Task: estimate the LDA result for AlNi12Si3 in P4/mmm, #123.
Answer: density of states within about 0.4 eV of the Fermi level 0.803 states/eV per atom

Task: estimate the HSE06 result for GaAlPSb in Pm, #6.
Answer: calculated band gap 0.7 eV